C on Si's site (charge 0; 5.8 Å into the 4H-SiC from the interface at the Si face (0001) of 4H-SiC; nearest its centre are C at 0.0 Å, C at 1.6 Å and C at 1.7 Å) in a stack of SiO2 on the polar faces of 4H-SiC was studied in PBEsol on HSE06 geometries (remark: atoms' shifts narrowly missed their lab check; one small model of the interface), where its initial-state C 1s binding-energy shift caused by the defect (one atom 1.6 Å from the defect's centre) equals 0.71 eV, its initial-state C 1s binding-energy shift caused by the defect (mean over 3 atoms 1.7 Å from the defect's centre) equals 0.74 eV, its initial-state Si 2p binding-energy shift caused by the defect (one atom 2.8 Å from the defect's centre) equals -0.04 eV, its initial-state Si 2p binding-energy shift caused by the defect (mean over 8 atoms 3.0 Å from the defect's centre, the lower in value of 2 sorts there) equals 0.01 eV, its initial-state Si 2p binding-energy shift caused by the defect (one atom 3.0 Å from the defect's centre, the higher in value of 2 sorts there) equals 0.05 eV and its initial-state Si 2p binding-energy shift caused by the defect (mean over 2 atoms 3.1 Å from the defect's centre) equals 0.07 eV.